[r2SCAN+rVV10] clean (110) surface of molybdenum, tricarbonyl(trimethylenemethane)ruthenium adsorbed on a full inhibitor layer of acetic acid (bound by AcOH → C2H3O* + O* + ½ H2; 3.9 per nm²), less one molecule per cell,, 1.54 nm² surface unit cell (remark: it binds more strongly between the inhibitors): shortest C–Mo distance between the molecule and the surface (C in the molecule, Mo in the surface) = 2.31 Å, precursor Ru height relative to the top of the undisturbed layer (highest heavy atom) = 1.3 Å, net Bader charge of the adsorbed molecule = -0.66 e